DFT results

At the r²SCAN level, the point defect Si_Ca in calcium fluoride (Fm-3m, #225) (remark: this charge state isn't settled) shows a Si site-projected magnetic moment inside the PAW augmentation sphere, defect charge -1 of 0.26 Bohr magnetons and a Si site-projected magnetic moment inside the PAW augmentation sphere, defect charge -3 of 0.25 Bohr magnetons.
At the r²SCAN level, the point defect Si_N in wurtzite aluminum nitride (P63mc, #186) (remark: the spin is unsure) shows a Si site-projected magnetic moment inside the PAW augmentation sphere, defect charge +1 of 0.46 Bohr magnetons.